{"compound": "GdFe15InSi15O48", "space_group": "P1", "method": "HSEsol", "net magnetization [μ_B/atom]": 0.04}
{"compound": "ScHf₃N₄", "space_group": "Pm3̄m", "method": "DFT-r2SCAN", "theoretical density [g/cc]": 11.49, "energy relative to competing phases [meV atom⁻¹]": 7, "crystal binding energy relative to isolated atoms [eV/atom]": 7.29, "Fermi-level density of states [per eV per atom]": 0.26}
{"compound": "Al₁₂C₅S₈", "space_group": "I4̄", "method": "DD-RSH-CAM", "theoretical VBM–CBM gap [eV]": 3.19}
{"compound": "Cs₄Li₄CrMo₃O₁₆", "space_group": "P4̄3m", "method": "QSGW", "theoretical VBM–CBM gap [eV]": 7.36}